SevenNet-l3i5 (machine-learned potential) predicts that BaLa₂Hg₄ (Immm) has a volume of 32.9 Å³/atom. PET-OMat-S (machine-learned potential) predicts that In₂Zr₂Se₃S₃ (Pm) (under biaxial strain of +2% in the (001) plane) has an energy relative to the unstrained cell of 3.413 meV/atom and a mean in-plane stress, positive in tension of 0.985 GPa. GGA-PBEsol predicts that Fe₅Co₄Pt (P4/mmm) (uniaxial strain ∥ [001]: +3.6%) has a net moment of 2.06 μB/atom. EAM (force field) predicts that Ta3Co5 (Cmmm) (remark: doubtful: it relaxed to a cell whose proportions differ from the given one's by over 8%) has a shear modulus (Hill average) of 72.61 GPa, a Young's modulus (Hill average) of 195.2 GPa, a Poisson's ratio (Hill average) of 0.344, a longitudinal speed of sound in a polycrystal of 4.787 km/s, a transverse speed of sound in a polycrystal of 2.335 km/s and an elastic Debye temperature of 331.7 K. RPA@r2SCAN predicts that MgTaO₂ (C2/m) has an energy of formation of -2.27 eV/atom. HSE06+D3 gives TiSHCl (R3m) ((0001) biaxial strain, ε∥ = +1.6%, ε⊥ = 0) a mean distance to the nearest neighbour of 2.191 Å, a shortest distance from Ti to its first shell of neighbours of 1.901 Å and a longest distance from Ti to its first shell of neighbours of 1.901 Å. PET-OMAD-S (machine-learned potential) gives SnZn4Te5 (R-3m) a shear modulus (Hill average) of 25.16 GPa, a Young's modulus (Hill average) of 65.76 GPa, an elastic constant C11 of 88.79 GPa, an elastic constant C12 of 39.10 GPa, an elastic constant C13 of 41.57 GPa and an elastic constant C33 of 88.27 GPa. PBE0 predicts that chalcopyrite CuGaTe₂ (uniaxial strain ∥ [100]: +3%) has a calculated band gap of 1.84 eV. In experiments on unstrained CuGaTe2 (chalcopyrite, I-42d), the band gap is 1.23 eV. rVV10 predicts that C2HgN2Se2 (P21/c) has a volume of 21.5 Å³/atom. PET-MAD-S 1.6 (machine-learned potential) predicts that Au₅LaS₄ (P1̄) has a volume of 23.7 Å³/atom. PET-MAD-S 1.6 (machine-learned potential) gives Ti₃NbAl₂N₂ (P3m1) a shear modulus (Hill average) of 114.7 GPa, a Young's modulus (Hill average) of 273.3 GPa, an elastic constant C11 of 277.7 GPa, an elastic constant C12 of 53.80 GPa, an elastic constant C13 of 97.75 GPa and an elastic constant C33 of 279.6 GPa. GGA-PBEsol predicts that Ti₃CrCN (Amm2) (fixed Ti₃MoCN cell) has a mean distance to the nearest neighbour of 2.047 Å and a mean distance from the Cr site to its 3 nearest neighbours of 2.011 Å. AM05 predicts that ordered InP₀.₂₅Sb₀.₇₅ (I4̄2m) has a lowest optical phonon at the zone centre (negative if imaginary) of 44.00 cm⁻¹. r²SCAN gives TiRuRhTl (F4̄3m) a bulk modulus of 200 GPa. GGA-PBEsol predicts that HfTiV₂Pd₁₂ (I4/mmm) has a density of 11.44 g/cm³, a mean distance to the nearest neighbour of 2.725 Å, a lattice constant a of 5.482 Å, a lattice constant c of 15.50 Å and a mean distance from the Hf site to its 12 nearest neighbours of 2.761 Å. HISS gives CoPtAl₂ (P2₁) a calculated band gap of 0.00 eV.